DFT results

PET-OMAD-S (machine-learned potential) predicts that the (100) facet of LaTi2Ga4 (I4/mmm) (13.7 Å film) has a surface energy of 1.27 J/m².
MACE-MPA-0 (machine-learned potential) predicts that LaSmRh4Si4 (Cmmm) has a volume of 17.4 Å³ per atom.
PBEsol+SOC gives a Li substitutional on Ge (Li_Ge) in scheelite zirconium orthogermanate (1 in 10) a net spin moment of the cell of 2.999 μB, a largest spin moment on one atom of 0.398 μB and a largest orbital moment on one atom, in size of 0.003 μB.
r2SCAN predicts that a Pb substitutional on Al (Pb_Al) in Cu4Al (P2_13) (12.5% Pb) has a lattice constant a of 6.302 Å, a mean distance from the doped site to its 12 nearest neighbours of 2.679 Å and a change in volume per atom of 2.663 %.
HSE06+D3 gives a two-dimensional (2D) nanosheet of Sb6S4Te5 (C2/m) (1 layer) an ionization potential of 5.60 eV.
PET-OMAD-S (machine-learned potential) predicts that Pt2AuAg8 (C2/m) has a volume of 16.3 Å³ per atom.
r2SCAN predicts that a neutral Sr-on-Mn antisite defect (Sr_Mn) in Sr2MnTe2F2 (P-4m2) (28-atom cell) has a net spin moment of the cell of 5 μB and a largest spin moment on one atom of 4.438 μB.
LDA predicts that Hf2ZrSn2Se10 (P-3m1) has a calculated widest gap near the Fermi level of 0.316 eV and a calculated gap between filled and empty levels of 0.316 eV.
PBEsol gives Co2InSn2Pb (Cmmm) a formation energy of 0.00 eV per atom.
rev-vdW-DF2 gives a neutral Pt-on-Rh antisite defect (Pt_Rh) in RhPt2B (Pmmn) (32-atom cell, from the pure elements) (remark: doubtful: it includes the strain energy of another functional's geometry) a formation energy of 0.11 eV.
r2SCAN predicts that a neutral O vacancy (next to 3 Pt) in a sheet of SnPt2O6 (27-atom cell) (remark: doubtful) has an electron affinity of 5.98 eV.
HSE12s gives the (11-20) surface of YSc2S3 (P-3m1) (7.4 Å film) a density of states within about 0.2 eV of the Fermi level of 0.415 states/eV per atom.
HSE06 gives PbCdSn2S4 (Pm) (remark: doubtful: the k-points may have missed a band edge, or a crossing of bands) a calculated widest gap near the Fermi level of 0.602 eV and a calculated gap between filled and empty levels of 0.602 eV.
r2SCAN predicts that VGaO2 (R-3m) has a lattice constant a of 2.783 Å, a lattice constant c of 19.45 Å, a density of 5.829 g/cm³, a mean distance to the nearest neighbour of 2.003 Å and a shortest distance between two atoms of 1.970 Å.
LDA gives the (101) facet of RhPdBi4 (P4/mmm) (15.4 Å film) a calculated band gap of 0.00 eV.
PBEsol gives the (10-11) facet of Ag7Cu2 (P-3m1) (9.7 Å film) a density of states within about 0.2 eV of the Fermi level of 0.269 states/eV per atom.
mBEEF predicts that RhCo2Ni2Al5 (P4/mmm) (remark: doubtful: it includes the strain energy of another functional's geometry) has a formation energy of -0.85 eV per atom.
HSE06 predicts that the (101) facet of LiLuS2 (I4_1/amd) (9.5 Å film) has an electron affinity of 2.92 eV.
SevenNet-l3i5 (machine-learned potential) predicts that a two-dimensional (2D) nanosheet of ordered Sn0.8Ge0.2Se2 (C2/m) (1 layer) (remark: doubtful: it includes the strain energy of another functional's geometry) has a formation energy of -0.29 eV per atom.
HSE06 predicts that Y2Pt (Pnma) has a density of states within about 0.4 eV of the Fermi level of 0.762 states/eV per atom.
TM predicts that the (10-10) facet of Pd2AuZn6 (P-62m) (12.7 Å film) has a work function of 4.63 eV.
PBEsol predicts that a neutral Cr-on-Hf antisite defect (Cr_Hf) (site 2 of 2) in HfMo2CrN4 (Pm) (32-atom cell) has a density of states within about 0.4 eV of the Fermi level of 0.424 states/eV per atom, a spin polarisation near the Fermi level of 2.29 %, a net spin moment of the cell of 0.259 μB and a largest spin moment on one atom of 1.751 μB.
HSE12 predicts that a neutral Te-on-Sn antisite defect (Te_Sn) in SnGeTe3 (P-31m) (30-atom cell) has a density of states within about 0.4 eV of the Fermi level of 0.208 states/eV per atom.
r2SCAN gives a neutral Mg-on-Cd antisite defect (Mg_Cd) (site 2 of 2) in Mg3Cd2Zn3S8 (Pm) (32-atom cell, from the pure elements) a formation energy of -1.76 eV.
PBEsol predicts that the (100) facet of Ca2CuFeO3Se (P4/nmm) (9.5 Å film) has a density of states within about 0.2 eV of the Fermi level of 0.269 states/eV per atom, a spin polarisation near the Fermi level of -53.26 % and a largest spin moment on one atom of 3.519 μB.
r2SCAN gives Zr2V3Ir (P6_3/mmc) a volume of 16.5 Å³ per atom.
PBEsol predicts that the (010) facet of KHO (P2_1/c) (3.9 Å film) has a calculated band gap of 3.05 eV.
r2SCAN+SOC predicts that a neutral S monovacancy (V_S) in a sheet of tantalum carbosulfide (35-atom cell, from the pure elements) has a formation energy of 2.30 eV.
HSE06 predicts that W4Ir4MnCo7 (Cm) (far pair) (remark: doubtful: it includes the strain energy of another functional's geometry) has an interaction energy of the pair (negative for attraction) of 0.022 eV.
PET-OMat-S (machine-learned potential) predicts that FeW3 (Fm-3m) has a lowest optical phonon at the zone centre (negative if imaginary) of 129.7 cm⁻¹.
r2SCAN+D3(BJ) predicts that a P substitutional on Se (P_Se) in TaMo3S7Se (P3m1) (1 in 4) has a density of states within about 0.4 eV of the Fermi level of 0.276 states/eV per atom.
LDA gives a B substitutional on Ga (B_Ga) (site 2 of 2) in Ga3AlP2Sb2 (Cmm2) (1 in 12) (remark: doubtful: it includes the strain energy of another functional's geometry) a substitution energy of 1.40 eV.